Calculations on the (11-20) face of Ga2O3 in R-3 (7.6 Å film) with r2SCAN+D4 yield an electron affinity of 5.22 eV. In the lab, Ga2O3 (β) shows an electron affinity of 4 eV (bulk). Calculations on AgCu2 in P-3m1 with PBEsol yield a density of states within about 0.2 eV of the Fermi level of 0.288 states/eV per atom and a mean Fermi velocity of 11.24 10⁵ m/s. Calculations on the (010) surface of monoclinic KO3Cl in P21/m (14.0 Å film) with r2SCAN yield a mean distance to the nearest neighbour of 1.739 Å, a distance between the film's outermost nuclei of 13.34 Å and a shortest distance between two atoms of 1.476 Å. Calculations on a sheet of Mo2SSe3 in Pmn21 (2 layers) with PBEsol (remark: doubtful) yield an ionization potential of 5.42 eV. Calculations on Cs2KRbS6 in Cm with PBEsol yield a bulk modulus of 16 GPa. With PBE, we obtain for HfSnSiGeO8 in Cm (remark: doubtful) a hole mass (harmonic mean over directions) of 7.050 m_e. With r2SCAN, we obtain for the (110) surface of Hf2TiC3 in I4/mmm (4.5 Å film) a mean distance to the nearest neighbour of 2.151 Å, a distance between the film's outermost nuclei of 2.223 Å and a shortest distance between two atoms of 2.018 Å. With HSE06@PBE, we obtain for the (001) face of rutile SnO2 in P4_2/mnm (4.8 Å film) a calculated smallest direct gap of 2.319 eV. As measured, bulk SnO2 (rutile, P42/mnm) has a band gap of 3.7 eV.